Calculated properties

formula; symmetry; method; result
Yb3Ga4Ge6; C2/m, #12; r2SCAN; "mean Bader basin volume (Yb) 17.2 Å³; mean Bader basin volume (Ga) 18.6 Å³; mean Bader basin volume (Ge) 24.0 Å³"
cubic double perovskite Sr2MgTeO6; Fm-3m; r2SCAN; "shear modulus 93.2 GPa; Young's modulus 228 GPa; Poisson ratio 0.22; density 5.65 g/cm³; hydrostatic bulk modulus 136 GPa; universal anisotropy index 0.04"
InSn4Te5; Immm, #71; r²SCAN+rVV10; "mean Bader basin volume (In) 24.0 Å³; mean Bader basin volume (Sn) 25.6 Å³; mean Bader basin volume (Te) 37.3 Å³"
RbNpWO6; Imma, #74; r²SCAN+U; "energy above hull 70 meV/atom; density 6.42 g/cm³"
CsAsO3; P21/c, #14; r²SCAN shifted to the HSE06 gap; "refractive index at long wavelengths 1.64; electronic permittivity 2.69; refractive index at 589 nm 1.66; birefringence at long wavelengths 0.031; birefringence at 589 nm 0.031; Abbe number 50"
KSrVCl6; P-31c, #163; r²SCAN+U+rVV10; electron effective mass 12.00 electron masses
LaAu4InAl2; R-3m, #166; r2SCAN; mean interband ε2 from 800 to 2500 nm 37
Sc3Zr2N4; R-3m, #166; r2SCAN; volume 13 Å³ per atom
TaNbRh2Sn2; Pm; r2SCAN; "energy above hull 0.0 meV/atom; cohesive energy 5.85 eV/atom; density 10.19 g/cm³; formation energy with spin-orbit coupling -0.551 eV/atom"
Y2Ru2Zn2C; C2/m; r2SCAN; volume 17 Å³ per atom
Cs4PuBr6; Cmce; r²SCAN+U; "sizes of spin moments (with spin-orbit coupling, Pu) 5.43 μB; net spin moment (with spin-orbit coupling) 5.87 μB per formula unit"
Cs2Yb2BiP; P4mm, #99; HSE06; calculated band gap 1.5 eV
Mn2Ta9S6; P-62m; r2SCAN; volume 18 Å³ per atom
HfZrCN; R3m; r2SCAN; "interband ε2 (3 eV) 4.8; interband ε2 (5 eV) 7.7"
Hf2Ni; C2/m, #12; r2SCAN; "absorption of a small sphere in water (400 to 700 nm) 15 μm²/μm³; absorption of a small sphere in water (700 to 1350 nm) 4.2 μm²/μm³"
PbDyAgCl6; P-31c, #163; r²SCAN+rVV10 shifted to the HSE06 gap; "refractive index at long wavelengths 1.91; electronic permittivity 3.63; refractive index at 589 nm 1.96; birefringence at long wavelengths 0.008; birefringence at 589 nm 0.007; Abbe number 26"
Sc5Mg2Ni2Au; P4/mbm, #127; r2SCAN; states at the Fermi level 0.63 per eV per atom
Y3Ni2Ge7; Cmmm, #65; r2SCAN; volume 18 Å³ per atom
Bi5Ga3Cl12; R-3c; r²SCAN with spin–orbit coupling; "valence spin splitting 0.00 meV; valence spin splitting coefficient α 0.00 eV Å; conduction spin splitting 0.00 meV; conduction spin splitting coefficient α 0.00 eV Å"
ordered SrAu3In0.5Al0.5; C2/m, #12; r2SCAN; "colour CIELAB (L*) 84; colour CIELAB (a*) 1; colour CIELAB (b*) 0.00; colour CIELAB (C*) 1"
CuTiS3; Pnma; r2SCAN; "permittivity at 633 nm (ε1) 8.8; permittivity at 633 nm (ε2) 8.0"
Y5PdAu4; P4/mmm, #123; r2SCAN; "interband ε2 (0.5 eV) 72; interband ε2 (0.75 eV) 39; interband ε2 (1 eV) 22; interband ε2 (1.25 eV) 12; interband ε2 (1.5 eV) 6.0; interband ε2 (2 eV) 4.4"
Mg3RhCu; Cmcm; r2SCAN; "absorption of a small sphere in water (400 to 700 nm) 22 μm²/μm³; absorption of a small sphere in water (700 to 1350 nm) 4.6 μm²/μm³"
SrHfCu4Al2; P-6m2, #187; r2SCAN; states at the Fermi level 0.37 per eV per atom
CaLaAg4; F-43m, #216; r2SCAN; "interband ε2 (0.5 eV) 101; interband ε2 (0.75 eV) 77; interband ε2 (1 eV) 29; interband ε2 (1.25 eV) 21; interband ε2 (1.5 eV) 17; interband ε2 (2 eV) 10"
LaPt2In; P63/mmc; r2SCAN; "electrons per atom (filled shells, In 5s) 1.2; band centre from the Fermi level (filled shells, In 5s) -6.28 eV; electrons per atom (filled shells, In 5p) 2.0; band centre from the Fermi level (filled shells, In 5p) -3.46 eV"
CsCoHfS3; P21/m, #11; r2SCAN; "quadrupole coupling size (Co) 18.7 MHz; highest NQR line (Co) 3.95 MHz; field gradient Vzz (Hf) 4.63 ×10²¹ V/m²; field gradient's asymmetry (Hf) 0.95; quadrupole coupling size (Hf) 377 MHz; highest NQR line (Hf) 72.9 MHz"
6H-perovskite Ba3InIr2O9; -; HSE06; sizes of the largest moments within atomic spheres (Ir) 0.19 μB
CsLiMoO4; F-43m; r2SCAN; formation energy -2.3 eV per atom
V2CrZn; P4/mmm, #123; r2SCAN; "permittivity at 633 nm (ε1) 3.4; permittivity at 633 nm (ε2) 41"
Ag5SnSe5; C2/m, #12; r2SCAN; "unscreened plasma energy of free electrons 3.39 eV; least unscreened plasma energy over polarisations 2.28 eV; lowest plasmon 15.22 eV; sunlight absorbed by an opaque piece 60 %; daylight through a 10 nm film 50 %; width of hyperbolic range 0.00 eV"
ordered Hf1.5Zr0.5N; P-3m1, #164; r2SCAN; resistivity times mean free path along worst axis 15.6 ×10⁻¹⁶ Ω m²